DFT results

amorphous Al2O3 capacitor with TaN(001) electrodes, model's 22 Al atoms bonded to five O in the amorphous Al2O3 in a stack / PBEsol on r2SCAN geometries (remark: atoms' shifts narrowly missed their lab check; one small model of the interface; the stack has a lower, rebuilt form; the shift's zero is unsure by a few tenths of an eV; the frozen core made Al's shifts 12% off in test molecules) / mean initial-state Al 2p binding-energy shift (relative to the mean line 3 to 5.5 Å from the metal in the amorphous Al2O3): 0.06 eV / lowest initial-state Al 2p binding-energy shift (relative to the mean line 3 to 5.5 Å from the metal in the amorphous Al2O3): -0.84 eV / highest initial-state Al 2p binding-energy shift (relative to the mean line 3 to 5.5 Å from the metal in the amorphous Al2O3): 0.62 eV